Simulation summary

[r2SCAN+rVV10] anti-Ruddlesden-Popper Ca4Sb2O (space group I4/mmm), (101) surface, ending in half a plane of CaO over Ca, from the bulk band edges: ionization potential (IP) = 2.91 eV
[HSE06 hybrid DFT] Zn2(BO3)(OH) (space group P21), (10-1) surface, ending in OH over Zn, from the bulk band edges: ionization potential (IP) = 6.52 eV
[HSE06 hybrid DFT] elpasolite-type (NH4)2NaInF6(110), terminated by 2 F, with 2 H beneath, from the bulk band edges: ionization potential (IP) = 9.96 eV
[r2SCAN+rVV10] CdZn3Te4 (space group P-43m), (210) surface, ending in half a plane of Zn over Te, from the bulk band edges: ionization potential (IP) = 5.46 eV
[HSE06 hybrid DFT] 4H-ZnS(21-30), terminated by half a layer of Zn2S2, with ZnS beneath, from the bulk band edges: ionization potential (IP) = 6.74 eV; vs measured: ZnS (phase not stated): ionisation energy = 7.5 eV
[r2SCAN meta-GGA] SrCa3IrO6(110) (space group C2, monoclinic), Sr-terminated, with O beneath, from the bulk band edges: ionization potential (IP) = 2.97 eV
[r2SCAN+rVV10] ScPSe2S2(010) (space group P-1, triclinic), Se-terminated, with S beneath, from the bulk band edges: ionization potential (IP) = 6.52 eV
[r2SCAN meta-GGA] half-Heusler LiAlSi(311), terminated by half a layer of Si, with Li beneath, from the bulk band edges: ionization potential (IP) = 3.82 eV